Calculated properties

A Zn atom (neighbours O at 1.87, 1.88 and 1.93 Å; nearest metal Zn at 2.88 Å; 2.32 Å from the defect) at an O vacancy (charge +2; the missing O was bonded to 4 Zn; nearest metals Zn at 2.0 Å, Zn at 2.1 Å, Zn at 2.3 Å, Zn at 2.5 Å and Zn at 3.5 Å) in amorphous In-Zn oxide (In:Zn = 1:2) was studied in DFT-r2SCAN (remark: not checked against measurements; a learned potential made the glass; includes a lasting rearrangement of the glass; without the cell's charged background, about 0.2 eV higher per unit of positive charge; with the core hole its sign may differ), where its initial-state Zn 1s core-level shift (CLS) from the mean Zn binding energy in the defect-free film equals 1.07 eV and its Zn 1s BE shift (initial state only, same atom, defective minus pristine) equals 1.16 eV.
Within DFT-r2SCAN, a Zn atom (bonded to 4 O; 3.68 Å from the defect) at an O vacancy holding one H (charge -1; as H on metal; the missing O was bonded to 1 In and 3 Zn; nearest metals Zn at 1.9 Å, Zn at 2.0 Å, Zn at 2.1 Å, In at 2.6 Å and Zn at 3.1 Å) in amorphous InZnO_x (In/Zn = 1/5) (remark: not checked against measurements; a learned potential made the glass; metals trap two of the electrons, and in HSE06 such forms are almost never as stable as charge +1; without the cell's charged background, about 0.2 eV higher per unit of positive charge; with the core hole its sign may differ) is found to have an initial-state Zn 1s core-level shift (CLS) from the mean Zn binding energy in the defect-free film of -0.23 eV and a Zn 1s BE shift (initial state only, same atom, defective minus pristine) of 0.08 eV.
Within DFT-r2SCAN, a Zn atom (bonded to 4 O; 3.82 Å from the defect) at an O vacancy holding one H (charge +1; as H on metal; the missing O was bonded to 1 Ga and 2 Zn; nearest metals Ga at 1.7 Å, Zn at 1.9 Å, Zn at 2.1 Å, Ga at 3.2 Å and Zn at 3.2 Å) in amorphous Ga-Zn oxide (Ga:Zn = 1:5) (remark: not checked against measurements; a learned potential made the glass; without the cell's charged background, about 0.2 eV higher per unit of positive charge; with the core hole its sign may differ) is found to have an initial-state Zn 1s core-level shift (CLS) from the mean Zn binding energy in the defect-free film of -0.27 eV and a Zn 1s BE shift (initial state only, same atom, defective minus pristine) of 0.06 eV.
A Zn atom (bonded to 5 O; 3.48 Å from the defect) at interstitial H (charge +1; as a hydroxyl; nearest metals Ga at 2.5 Å, Zn at 2.6 Å, In at 3.0 Å, Zn at 3.0 Å and Zn at 3.1 Å) in amorphous In-Ga-Zn oxide (In:Ga:Zn = 1:3:6) was studied in DFT-r2SCAN (remark: not checked against measurements; a learned potential made the glass; without the cell's charged background, about 0.2 eV higher per unit of positive charge; with the core hole its sign may differ), where its initial-state Zn 1s core-level shift (CLS) from the mean Zn binding energy in the defect-free film equals -0.36 eV and its Zn 1s BE shift (initial state only, same atom, defective minus pristine) equals 0.04 eV.
A Zn atom (bonded to 4 O; 2.31 Å from the defect) at an O vacancy holding one H (charge -1; as H on metal; the missing O was bonded to 2 In and 1 Ga; nearest metals Ga at 1.6 Å, In at 1.6 Å, In at 2.8 Å, Ga at 3.2 Å and Zn at 3.5 Å) in amorphous In-Ga-Zn-O (In:Ga:Zn = 2:1:2) was studied in DFT-r2SCAN (remark: not checked against measurements; a learned potential made the glass; it may ionize in a larger cell; metals trap two of the electrons, and in HSE06 such forms are almost never as stable as charge +1; without the cell's charged background, about 0.2 eV higher per unit of positive charge; with the core hole its sign may differ), where its initial-state Zn 1s core-level shift (CLS) from the mean Zn binding energy in the defect-free film equals 0.03 eV and its Zn 1s BE shift (initial state only, same atom, defective minus pristine) equals 0.36 eV.
Within DFT-r2SCAN, a Zn atom (bonded to 4 O; 3.30 Å from the defect) at an O vacancy (charge +2; the missing O was bonded to 1 In and 2 Ga; nearest metals In at 2.2 Å, Ga at 2.4 Å, Ga at 2.8 Å, Ga at 2.9 Å and Zn at 3.0 Å) in amorphous In-Ga-Zn-O (In:Ga:Zn = 1:3:2) (remark: not checked against measurements; a learned potential made the glass; without the cell's charged background, about 0.2 eV higher per unit of positive charge; with the core hole its sign may differ) is found to have an initial-state Zn 1s core-level shift (CLS) from the mean Zn binding energy in the defect-free film of -0.34 eV and a Zn 1s BE shift (initial state only, same atom, defective minus pristine) of 0.04 eV.
Within DFT-r2SCAN, a Zn atom (bonded to 4 O; 3.24 Å from the defect) at interstitial H (charge +1; as a hydroxyl; nearest metals In at 2.5 Å, In at 2.6 Å, In at 2.7 Å, In at 2.8 Å and In at 3.2 Å) in amorphous InZnO_x (In/Zn = 5/1) (remark: not checked against measurements; a learned potential made the glass; without the cell's charged background, about 0.2 eV higher per unit of positive charge; with the core hole its sign may differ) is found to have an initial-state Zn 1s core-level shift (CLS) from the mean Zn binding energy in the defect-free film of 0.14 eV and a Zn 1s BE shift (initial state only, same atom, defective minus pristine) of 0.12 eV.
A Zn atom (bonded to 4 O; 2.84 Å from the defect) at interstitial H (charge +1; as a hydroxyl; nearest metals Zn at 2.3 Å, Zn at 2.5 Å, Zn at 2.8 Å, Ga at 3.1 Å and Zn at 3.1 Å) in amorphous In-Ga-Zn oxide (In:Ga:Zn = 3:1:2) was studied in DFT-r2SCAN (remark: not checked against measurements; a learned potential made the glass; without the cell's charged background, about 0.2 eV higher per unit of positive charge; with the core hole its sign may differ), where its initial-state Zn 1s core-level shift (CLS) from the mean Zn binding energy in the defect-free film equals 0.02 eV and its Zn 1s BE shift (initial state only, same atom, defective minus pristine) equals 0.10 eV.
Within DFT-r2SCAN, a Zn atom (bonded to 4 O; 3.29 Å from the defect) at interstitial H (charge -1; as H on metal; nearest metals Zn at 1.6 Å, Zn at 2.0 Å, Zn at 2.7 Å, Zn at 2.9 Å and Zn at 3.0 Å) in amorphous GaZnO_x (Ga/Zn = 1/2) (remark: not checked against measurements; a learned potential made the glass; usually not the lowest form at this charge; includes a lasting rearrangement of the glass; without the cell's charged background, about 0.2 eV higher per unit of positive charge; with the core hole its sign may differ) is found to have an initial-state Zn 1s core-level shift (CLS) from the mean Zn binding energy in the defect-free film of 0.16 eV and a Zn 1s BE shift (initial state only, same atom, defective minus pristine) of 0.25 eV.
A Zn atom (bonded to 4 O; 3.81 Å from the defect) at an O vacancy holding one H (charge +1; as H on metal; the missing O was bonded to 1 In and 3 Zn; nearest metals In at 1.8 Å, Zn at 2.1 Å, Zn at 2.3 Å, Zn at 3.1 Å and Zn at 3.3 Å) in amorphous InZnO_x (In/Zn = 1/1) was studied in DFT-r2SCAN (remark: not checked against measurements; a learned potential made the glass; includes a lasting rearrangement of the glass; without the cell's charged background, about 0.2 eV higher per unit of positive charge; with the core hole its sign may differ), where its initial-state Zn 1s core-level shift (CLS) from the mean Zn binding energy in the defect-free film equals -0.45 eV and its Zn 1s BE shift (initial state only, same atom, defective minus pristine) equals 0.05 eV.
A Zn atom (bonded to 4 O; 2.57 Å from the defect) at an O vacancy holding two H (charge +2; as one H on metal and a hydroxyl; the missing O was bonded to 2 In and 2 Zn; nearest metals In at 2.1 Å, In at 2.2 Å, Zn at 2.6 Å, Zn at 3.1 Å and Zn at 3.2 Å) in amorphous In-Ga-Zn oxide (In:Ga:Zn = 2:1:3) was studied in DFT-r2SCAN (remark: not checked against measurements; a learned potential made the glass; without the cell's charged background, about 0.2 eV higher per unit of positive charge; with the core hole its sign may differ), where its initial-state Zn 1s core-level shift (CLS) from the mean Zn binding energy in the defect-free film equals 0.66 eV and its Zn 1s BE shift (initial state only, same atom, defective minus pristine) equals 0.44 eV.
Within DFT-r2SCAN, a Zn atom (neighbours O at 1.97, 2.03 and 2.05 Å; H at 1.62 Å; nearest metal Zn at 2.77 Å; 1.62 Å from the defect) at an O vacancy with one H 2.2 Å away (charge -1; as H on metal; the missing O was bonded to 2 Ga and 1 Zn; the metals nearest to the vacant site are Ga at 1.6 Å, Ga at 1.6 Å, Zn at 2.1 Å, Ga at 3.2 Å and Zn at 3.4 Å) in amorphous InGaZnO4 quenched at 3 K/ps (remark: not checked against measurements; a learned potential made the glass; metals trap two of the electrons, and in HSE06 such forms are almost never as stable as charge +1; without the cell's charged background, about 0.2 eV higher per unit of positive charge; with the core hole its sign may differ) is found to have an initial-state Zn 1s core-level shift (CLS) from the mean Zn binding energy in the defect-free film of 0.72 eV and a Zn 1s BE shift (initial state only, same atom, defective minus pristine) of 0.34 eV.
A Zn atom (bonded to 4 O; to 5 O without the defect; 2.68 Å from the defect) at an O vacancy holding one H (charge +1; as H on metal; the missing O was bonded to 3 In and 1 Zn; nearest metals In at 1.9 Å, In at 2.3 Å, In at 2.3 Å, Zn at 2.7 Å and In at 3.3 Å) in amorphous In-Zn oxide (In:Zn = 2:1) was studied in DFT-r2SCAN (remark: not checked against measurements; a learned potential made the glass; without the cell's charged background, about 0.2 eV higher per unit of positive charge; with the core hole its sign may differ), where its initial-state Zn 1s core-level shift (CLS) from the mean Zn binding energy in the defect-free film equals -0.23 eV and its Zn 1s BE shift (initial state only, same atom, defective minus pristine) equals 0.02 eV.
Within DFT-r2SCAN, a Zn atom (with a share of the trapped electrons; neighbours O at 1.94, 2.01 and 2.02 Å; nearest metal Ga at 2.44 Å; 1.58 Å from the defect) at an O vacancy holding one H (charge -1; as H on metal; the missing O was bonded to 2 In and 1 Ga; nearest metals Zn at 1.6 Å, Ga at 1.7 Å, In at 2.3 Å, In at 2.5 Å and In at 3.7 Å) in amorphous In-Ga-Zn oxide (In:Ga:Zn = 1:2:1) (remark: not checked against measurements; a learned potential made the glass; metals trap two of the electrons, and in HSE06 such forms are almost never as stable as charge +1; without the cell's charged background, about 0.2 eV higher per unit of positive charge; with the core hole its sign may differ) is found to have an initial-state Zn 1s core-level shift (CLS) from the mean Zn binding energy in the defect-free film of 0.35 eV and a Zn 1s BE shift (initial state only, same atom, defective minus pristine) of 0.41 eV.
A Zn atom (bonded to 4 O; 3.24 Å from the defect) at an O vacancy (charge +2; the missing O was bonded to 2 In and 1 Ga; nearest metals Ga at 1.8 Å, In at 2.4 Å, In at 2.6 Å, Zn at 3.2 Å and In at 3.5 Å) in amorphous In-Ga-Zn-O (In:Ga:Zn = 5:1:6) was studied in DFT-r2SCAN (remark: not checked against measurements; a learned potential made the glass; without the cell's charged background, about 0.2 eV higher per unit of positive charge; with the core hole its sign may differ), where its initial-state Zn 1s core-level shift (CLS) from the mean Zn binding energy in the defect-free film equals 0.11 eV and its Zn 1s BE shift (initial state only, same atom, defective minus pristine) equals 0.06 eV.
Within DFT-r2SCAN, a Zn atom (bonded to 4 O; 2.69 Å from the defect) at interstitial H (charge -1; as a hydroxyl; nearest metals Zn at 2.4 Å, Zn at 2.7 Å, In at 2.7 Å, In at 2.9 Å and In at 2.9 Å) in amorphous In-Ga-Zn-O (In:Ga:Zn = 3:1:1) (remark: not checked against measurements; a learned potential made the glass; metals trap two of the electrons, and in HSE06 such forms are almost never as stable as charge +1; includes a lasting rearrangement of the glass; without the cell's charged background, about 0.2 eV higher per unit of positive charge; with the core hole its sign may differ) is found to have an initial-state Zn 1s core-level shift (CLS) from the mean Zn binding energy in the defect-free film of -0.09 eV and a Zn 1s BE shift (initial state only, same atom, defective minus pristine) of 0.03 eV.
A Zn atom (bonded to 4 O; 3.39 Å from the defect) at interstitial H (charge +1; as a hydroxyl; nearest metals Ga at 2.4 Å, Ga at 2.5 Å, Ga at 2.6 Å, Zn at 2.9 Å and Zn at 3.1 Å) in amorphous GaZnO_x (Ga/Zn = 1/1) was studied in DFT-r2SCAN (remark: not checked against measurements; a learned potential made the glass; includes a lasting rearrangement of the glass; without the cell's charged background, about 0.2 eV higher per unit of positive charge; with the core hole its sign may differ), where its initial-state Zn 1s core-level shift (CLS) from the mean Zn binding energy in the defect-free film equals -0.01 eV and its Zn 1s BE shift (initial state only, same atom, defective minus pristine) equals -0.08 eV.
Within DFT-r2SCAN, a Zn atom (bonded to 4 O and 1 H; to 4 O without the defect; 1.87 Å from the defect) at an O vacancy holding one H (charge -1; as H on metal; the missing O was bonded to 2 In and 1 Zn; nearest metals Zn at 1.9 Å, In at 2.1 Å, In at 2.2 Å, Zn at 2.6 Å and Zn at 2.9 Å) in amorphous InZnO_x (In/Zn = 1/3) (remark: not checked against measurements; a learned potential made the glass; it may ionize in a larger cell; metals trap two of the electrons, and in HSE06 such forms are almost never as stable as charge +1; without the cell's charged background, about 0.2 eV higher per unit of positive charge; with the core hole its sign may differ) is found to have an initial-state Zn 1s core-level shift (CLS) from the mean Zn binding energy in the defect-free film of -0.01 eV and a Zn 1s BE shift (initial state only, same atom, defective minus pristine) of -0.08 eV.
A Zn atom (bonded to 4 O; 3.58 Å from the defect) at an O vacancy holding one H (charge -1; as H on metal; the missing O was bonded to 3 Ga; nearest metals Ga at 1.6 Å, Ga at 1.7 Å, Ga at 2.2 Å, Ga at 3.2 Å and Ga at 3.3 Å) in amorphous GaZnO_x (Ga/Zn = 5/1) was studied in DFT-r2SCAN (remark: not checked against measurements; a learned potential made the glass; metals trap two of the electrons; without the cell's charged background, about 0.2 eV higher per unit of positive charge; with the core hole its sign may differ), where its initial-state Zn 1s core-level shift (CLS) from the mean Zn binding energy in the defect-free film equals 0.44 eV and its Zn 1s BE shift (initial state only, same atom, defective minus pristine) equals 0.04 eV.
Within DFT-r2SCAN, a Zn atom (neighbours O at 1.98, 1.98, 1.99, 2.05 and 2.29 Å; nearest metal Ga at 2.93 Å) in amorphous In-Ga-Zn-O (In:Ga:Zn = 3:2:1) (defect-free, melt-quenched sample 5) (remark: not checked against measurements; a learned potential made the glass) is found to have an initial-state Zn 1s core-level shift (CLS) from the mean Zn binding energy in the defect-free film of -0.18 eV.
A Zn atom (bonded to 4 O; 3.58 Å from the defect) at an O vacancy (charge +2; the missing O was bonded to 3 Ga; nearest metals Ga at 2.5 Å, Ga at 3.3 Å, Zn at 3.3 Å, Zn at 3.4 Å and Ga at 3.5 Å) in amorphous Ga-Zn oxide (Ga:Zn = 2:1) was studied in DFT-r2SCAN (remark: not checked against measurements; a learned potential made the glass; includes a lasting rearrangement of the glass; without the cell's charged background, about 0.2 eV higher per unit of positive charge; with the core hole its sign may differ), where its initial-state Zn 1s core-level shift (CLS) from the mean Zn binding energy in the defect-free film equals 0.11 eV and its Zn 1s BE shift (initial state only, same atom, defective minus pristine) equals 0.28 eV.